Relaxed structures from a DFT study of the gas-phase protolysis Si(CH3)2(OH)2 + H2O → Si(CH3)(OH)3 + CH4

They can include metastable forms and fragments. Learned potentials proposed many of the starting structures.

The reactants' complex (2 C, 10 H, 3 O and 1 Si atoms, singlet), relaxed in ωB97X-D3(BJ):
16
pbc="F F F"
C -1.263 1.643 -0.954
H -2.022 2.033 -0.257
H -1.778 1.231 -1.835
H -0.646 2.495 -1.282
Si -0.201 0.36 -0.135
C 1.032 -0.419 -1.283
H 1.722 0.341 -1.683
H 0.531 -0.913 -2.13
H 1.634 -1.175 -0.753
O 0.514 1.092 1.151
H 0.973 0.476 1.743
O -1.135 -0.93 0.395
H -1.946 -0.695 0.858
O 0.93 -1.541 2.289
H 1.492 -2.315 2.169
H 0.162 -1.682 1.708
